DFT results

[r2SCAN+rVV10] LiC5H3O4N2·H2O (P1, #1): effective hole mass for density of states calculations = 13 m_e, effective DOS N_v (T = 300 K) = 1.1e+21 per cm³, E(VB) − E(VB−1) = 0.28 eV
[r2SCAN+rVV10] SnIn2Te2 (C2/m, #12) (remark: elastically unstable): single-crystal elastic constant C11 = 55.4 GPa, single-crystal elastic constant C12 = 10.6 GPa, single-crystal elastic constant C13 = 17.6 GPa, single-crystal elastic constant C22 = 48.9 GPa, single-crystal elastic constant C23 = 29.0 GPa, single-crystal elastic constant C33 = 44.3 GPa
[r²SCAN] CaSnGe (P3m1): real permittivity ε′ at 633 nm = 23, imaginary permittivity ε″ at 633 nm = 13
[r²SCAN] Ir4Mg4La3 (Immm, #71): Mg–Ir nearest-neighbor distance = 2.67 Å, La–Ir nearest-neighbor distance = 3.02 Å